Calculated properties

| crystal | symmetry | case | experiment | method | remark | result |
|---|---|---|---|---|---|---|
| nickel iron aluminum sulfide NiFeAl2S5 | C2/m | - | - | r2SCAN+rVV10 | - | atomic volume 17 Å³ per atom |
| MgC3F24P2 | P1 | - | - | r2SCAN+rVV10 | - | net magnetization 0.0 μB per atom |
| indium niobium oxide InNb3O6 | P21/c | - | - | r²SCAN | - | atomic volume 14 Å³ per atom |
| Co5La6GeC5 | Pmmm | double counting: fixed, bands: pbesol, kelvin: 600 | - | PBEsol+DMFT at 600 K with a fixed double counting, paramagnetic | - | gap in the paramagnetic DMFT spectral function 0.0 eV; effective mass enhancement from dynamical mean-field theory 2.32; γ per formula unit (DMFT) 108.7 mJ/(mol K²); largest dynamically screened local magnetic moment along a single axis in the paramagnetic phase (DMFT) 0.91 μ_B; largest single-axis instantaneous local moment from dynamical mean-field theory 1.59 μ_B |
| cubic TiCaO3 (110) surface | - | - | - | r²SCAN | perhaps lowered by a distortion | γ_surf 3.5 J m⁻² |
| intermetallic NiIn2 | Fm-3m | - | - | r²SCAN | - | net magnetization 0.0 μB per atom |
| MoZn2SiN4 | Cmmm | - | - | the learned potential PET-MAD, at its own relaxed structure and not DFT's | - | volume after relaxation with a machine learning potential 11.78 Å³ per atom; ML-potential energy of formation for structures optimised with the same potential -0.506 eV/atom; energy relative to competing phases from a machine-learning potential at its own optimized geometries 200 meV atom⁻¹ |
| Ni9N | Cmmm | - | - | r²SCAN | - | atomic volume 11 Å³ per atom |
| ThCr2Si2-type Ni2LaAs2 | - | - | - | r²SCAN | - | heat of formation -0.9 eV/atom |
| Ta5Sn4 | P4/m | - | - | r²SCAN | - | net magnetization 0.0 μB per atom |
| TiO2-II | Pbcn | (110) surface | TiO2 (rutile, P42/mnm): mean surface energy = 2.2 J/m² (surface enthalpy) | r²SCAN | - | γ_surf 1.1 J m⁻² |
| Cs2SrCdI6 | P21/c | (010) surface | - | r2SCAN+rVV10 | - | γ_surf 0.2 J m⁻² |
| Cd6TeSe5 | Pmm2 | - | - | r2SCAN+rVV10 | - | net magnetization 0.0 μB per atom |
| Ti2VTeSe4 | P-1 | - | - | r2SCAN+rVV10 | - | atomic volume 22 Å³ per atom |
| chromium fluoride CrF5 | Pbcm | - | - | r2SCAN+U+rVV10 | - | bulk modulus B 18 GPa |
| CoO2H | Pmn21 | - | - | r2SCAN+rVV10 | - | bulk modulus B 239 GPa |
| (H3O)Fe2O(AsF6)4F | Pmn21 | - | - | r2SCAN+U+rVV10 | - | density ρ 3.40 g/cm3; E_compound − E_competing phases 28 meV atom⁻¹ |
| yttrium manganese aluminum silicide YMnAlSi2 | P-3m1 | - | - | r²SCAN | - | density ρ 3.78 g/cm3; E_coh 4.49 eV/atom; DOS at E_F 0.206 per eV per atom |
| RuIr2O7 | C2221 | - | - | r2SCAN+rVV10 | - | net magnetization 0.0 μB per atom |
| GeMo2N4 | Pca21 | no spin | - | r²SCAN | - | heat of formation -0.3 eV/atom |
| Ca5CAs2 | Pbam | - | - | r2SCAN+rVV10 | - | heat of formation -0.9 eV/atom |
| CdOI2 | P21/c | - | - | r2SCAN+rVV10 | - | density ρ 5.14 g/cm3; E_compound − E_competing phases 49 meV atom⁻¹; E_coh 2.41 eV/atom |
| Te2S6 | P21/c | - | - | r2SCAN+rVV10 | - | theoretical bandgap 1.6 eV |
| W2Au3P5 | Pmn21 | - | - | r2SCAN+rVV10 | - | atomic volume 16 Å³ per atom |
| molybdenum sulfide Mo2S5 | C2/c | - | - | r2SCAN+rVV10 | - | heat of formation -0.5 eV/atom |
| yttrium copper hafnium oxide Y2CuHfO6 | Pbcn | - | - | r²SCAN | - | atomic volume 12 Å³ per atom |
| SmBe2ScS5 | Cm | - | - | r2SCAN+rVV10 | - | density ρ 3.80 g/cm3; E_compound − E_competing phases 42 meV atom⁻¹ |
| Li2BeF4 | Fd-3m | - | - | r²SCAN | - | net magnetization 0.0 μB per atom |
| intermetallic NbCoPd7 | Imm2 | - | - | r²SCAN | - | shear modulus 69 GPa; elastic modulus 186 GPa |
| Cu2RhTi2Ge2Si2 | Pnma | - | - | r²SCAN | - | net magnetization 0.0 μB per atom |
| strontium yttrium phosphide Sr3Y2P4 | Pnma | - | - | r²SCAN | - | net magnetization 0.0 μB per atom |
| lanthanum rhodium boride LaRhB | P4/nmm | - | - | r²SCAN | - | heat of formation -0.6 eV/atom |